{"compound": "Sn-doped β-Ga₂O₃ (C2/m, 1.67% of Ga sites substituted, 6.3×10²⁰ cm⁻³)", "system": "neutral dopants periodically arranged on C_s sites with 6-fold oxygen coordination, undoped lattice constants from r2SCAN, SOC omitted", "method": "r2SCAN", "remark": "not checked against measurements", "band velocity relative to the undoped band's (corrected for the array's band folding, at the Fermi surface)": 1, "spectral weight kept by the unfolded band (at the Fermi surface) [%]": 97, "share of the band on Sn (at the Fermi surface) [%]": 3.1, "share of the band on the replaced atom before doping (at the Fermi surface) [%]": 0.9}
{"compound": "the aqueous cleavage of the In-As bond of In(OH)2(H2O)-AsH2 (a cluster model of InAs) by HF2⁻", "system": "3 further explicit waters, etchant at 1 mol/L, a path on which the metal first binds the new group", "method": "LC-ωPBE-D3(BJ)/SMD//B3LYP-D4", "remark": "this method missed its lab check; the metal has fewer neighbors than in many solids, so may react far more easily than its film; the metal may hold too few waters; ωB97M-V's barriers on metals are below measured ones", "Gibbs energy barrier at 25 °C (largest rise from the reactants or any minimum reached first, even off the path) [kJ/mol]": 79.2, "log10 of the Eyring rate per bond in s⁻¹ (25 °C, 1 mol/L of etchant)": -1.1}
{"compound": "heavily carbon-doped GaAs (F-43m, 1.4×10²¹ dopant atoms/cm³ on 6.25% of the arsenic sites)", "system": "regularly spaced neutral dopants, constrained to the pristine r2SCAN cell, no SO coupling", "method": "HSE06 on r2SCAN geometries", "remark": "this method missed its lab check", "calculated change in the band gap (undoped host with as many holes in jellium) [eV]": -0.024, "rise of the absorption edge (undoped host with as many holes in jellium) [eV]": 0.633, "optical effective mass (undoped host with as many holes in jellium) [m_e]": 0.429, "unscreened plasma energy (undoped host with as many holes in jellium) [eV]": 2.10}
{"compound": "amorphous WO₃ surface bearing 4.1 OH groups per square nanometer, a model of the native oxide on W metal", "system": "reaction O-H* + RuCpEt(CO)2 → O-Ru(C5H5)(CO)2* + C2H6 (RuCpEt(CO)2 = dicarbonyl(cyclopentadienyl)(ethyl)ruthenium), simulation cell cross-section 1.46 nm²", "method": "HSE06-D3(BJ)//r2SCAN+rVV10", "remark": "r2SCAN+rVV10 missed its lab check on barriers; a lower path may exist; one patch of a glass that a learned potential made", "activation barrier (from the adsorbed state) [eV]": 0.77, "transition-state energy (relative to the separated reactants) [eV]": -0.18}
{"compound": "non-crystalline In–Ga–Zn oxide with [In]:[Ga]:[Zn] = 1:3:6", "system": "Zn atom (bonded to 5 O; 3.31 Å from the defect) at an O vacancy (charge 0; the missing O was bonded to 1 In, 1 Ga and 1 Zn; nearest metals Ga at 1.7 Å, In at 1.8 Å, Zn at 2.5 Å, Zn at 3.3 Å and Zn at 3.5 Å)", "method": "HSE06 on r2SCAN geometries", "remark": "such values missed their lab check; a learned potential made the glass; the sign means little, as η is near 1", "quadrupole coupling C_Q of ⁶⁷Zn [MHz]": 22.3}
{"compound": "ScAl", "space_group": "Pm3̄m", "system": "Al_Sc-V_Sc pair", "method": "r2SCAN", "remark": "this method missed its lab check on diffusion in compounds", "migration barrier [eV]": 1.61, "activation energy of diffusion, formation plus migration (stoichiometric crystal at 300 °C) [eV]": 3.24, "migration barrier counted from the lowest metastable state on its path [eV]": 1.38}
{"compound": "MFM capacitor at V = 0 (film: Pca21 Hf₀.₅Zr₀.₅O₂ (001), both electrodes: Mo (110))", "system": "8 cation planes thick, ordered alloy, bcc Mo strained to fit the film, abrupt single-domain model, polarization counted from cubic fluorite, with 1/6 O removed for each outermost cation at its top interface, at the top electrode", "method": "LDA on r2SCAN+rVV10 geometries", "remark": "the same calculation in r2SCAN+rVV10 missed its lab check; includes any change in the interface's bonding", "change in the electron barrier on polarization switching (pointing away from the electrode minus toward it) [eV]": 0.17}
{"compound": "EtNH2 adsorbed on bare RuAl(110)", "system": "coverage 1.00 per nm², intact", "method": "r2SCAN+rVV10", "deformation energy of the surface [eV]": 0.08, "deformation energy of the adsorbate [eV]": 0.04, "interaction energy of the deformed adsorbate and surface [eV]": -1.60, "nonlocal dispersion term of the adsorption energy [eV]": -0.32}
{"compound": "Mo/Cu(111) (single adatom)", "system": "unreacted on the surface", "method": "PBEsol", "remark": "the same calculation in r2SCAN+rVV10 missed its lab check", "binding energy against the free atom (positive if bound) [eV]": 2.87}
{"compound": "isolated C⁰–Pt⁰ atom pair", "system": "lowest electronic state obtained, classical binary collision, repulsive part of the potential only, energy in the centre-of-mass frame", "method": "scalar-relativistic MP2", "remark": "not checked against measurements; far from CCSD(T), as second order isn't enough", "momentum-transfer cross section (at 100 eV) [Å²]": 2.56, "momentum-transfer cross section (at 300 eV) [Å²]": 1.61, "momentum-transfer cross section (at 1000 eV) [Å²]": 0.824, "momentum-transfer cross section (at 3000 eV) [Å²]": 0.386}
{"compound": "Ga-Zn-O in the amorphous phase (Ga:Zn at. ratio 1:1)", "system": "O atom (bonded to 1 Ga and 3 Zn; to 1 Ga and 2 Zn without the defect; 3.92 Å from the defect) at interstitial H (charge -1; as a hydroxyl; nearest metals Zn at 2.5 Å, Ga at 2.6 Å, Zn at 2.6 Å, Zn at 2.6 Å and Zn at 2.6 Å)", "method": "HSE06 on r2SCAN geometries", "remark": "such values missed their lab check; a learned potential made the glass; it may ionize in a larger cell; metals trap two of the electrons, and in HSE06 such forms are almost never as stable as charge +1; includes a lasting rearrangement of the glass", "quadrupole coupling C_Q of ¹⁷O [MHz]": -4.50}
{"compound": "gas-phase dissociation AlCpCl → AlCl + Cp", "method": "ωB97M-V//ωB97X-D3(BJ)", "remark": "not checked against measurements", "bond dissociation energy at 0 K [eV]": 1.45}
{"compound": "gaseous Ge(OEt)4", "system": "name: tetraethoxygermane", "method": "ωB97M-V//ωB97X-D3(BJ)", "O 2p share of the orbital emptied by vertical ionization [%]": 74, "C 2p share of the orbital emptied by vertical ionization [%]": 17, "H 1s share of the orbital emptied by vertical ionization [%]": 7, "root-mean-square radius of the orbital emptied by vertical ionization [Å]": 2.1}
{"compound": "B at the Σ3 (111)[1-10] symmetric tilt grain boundary (coherent twin) in fcc Ir", "system": "interstitial, 3.12 solute atoms per nm²", "method": "PBEsol + Landauer transport", "remark": "the same calculation in r2SCAN missed its lab check on pure metals' clean boundaries; the solute hardly binds there; the solute's site lies off the boundary plane; may not be converged", "specific resistance added to the clean boundary's [fΩ m²]": 0.0764, "specific resistance [fΩ m²]": 0.173, "mean electron reflection probability [%]": 24.9, "Landauer conductance per area [×10¹⁵ S/m²]": 1.439}
{"compound": "amorphous In-Zn oxide (In:Zn = 1:3)", "system": "O atom (bonded to 1 In and 3 Zn at 1.93 to 2.21 Å), defect-free, quenched sample 3", "method": "LAK on r2SCAN geometries", "remark": "such values missed their lab check; a learned potential made the glass", "quadrupole coupling C_Q of ¹⁷O [MHz]": 2.27}
{"compound": "Cl₂(a) → 2 Cl(a) step on a NbSi₂(101̄2) slab with Si termination", "method": "harmonic transition-state theory on rev-vdW-DF2", "remark": "this method missed its lab check on barriers; no saddle, as the path falls straight to the products; a reactant or product has no intact minimum", "log10 of the backward rate constant in s⁻¹ (300 °C, per site at unit coverages)": -20.8}